First-principles data

When a Ga-for-Al substitution (Ga_{Al}) (site 2 of 2) in BaAl4O7 (Pmn21, #31) (12.5% Ga doping) is calculated with r2SCAN0, the calculated maximum gap around the Fermi energy is 6.899 eV and the calculated HOMO-LUMO energy gap ΔE_HL is 6.899 eV.
We ran HSE06 hybrid DFT on Cd3Zn2Se3Te2 (P1) and found that its calculated maximum gap around the Fermi energy is 1.310 eV and its calculated HOMO-LUMO energy gap ΔE_HL is 1.310 eV.